Computed values

GGA-PBEsol run on α-cristobalite SiO2(101) with a single-silanol density of 4.9 nm⁻², band of the rock of CH3 bonded to O (4 modes per cell) at the reacting site after the step O-H* + Si(nPr)(OMe)3 → O-Si(nPr)(OMe)2* + MeOH, 1.6 nm² cell (remark: not checked against measurements; the product may have lower forms) finished: out-of-plane IR intensity per cell = 45 km/mol